## Ca3NCl3 (space group Pm-3m)
r2SCAN+rVV10 results
computed VBM–CBM gap: 1.75 eV

## rhombohedral AcO4Pa (space group R-3m)
HSE06 results
computed minimum direct band gap: 3.54 eV

## layer of Pt3In on the (0001) face of rhenium (strain −1%, temperature 200 °C)
RPBE adsorption energies and vibrations in a desorption rate by detailed balance results
temperature for thermal desorption: 168 K

## triclinic Cl13Li5Pb2 (space group P-1), gap: HSE06, wavelength: 589, thickness: 500
r2SCAN with spin-orbit coupling, by independent particles and with the shift to HSE06's gap, at long wavelengths results
independent-particle refractive index with SOC in the long-wavelength limit: 1.94
independent-particle birefringence in the long-wavelength limit including SOC: 0.056

## NV⁻ in (+2, +0.6, 0)%-strained diamond
r2SCAN energies of spin-polarised determinants results
energy of the S = 0 state relative to the S = 1 state: 0.27 eV

## orthorhombic GeLi5O6Rb3 (space group Cccm)
HSE06 results
computed minimum direct band gap: 4.38 eV

## orthorhombic AlO2Tl (space group C222_1)
HSE06 results
net magnetization: 0.00 μB/atom

## trigonal EuPb2Sb2 (space group P-3m1)
r2SCAN+rVV10 results
average volume per atom: 34.7 Å³ per atom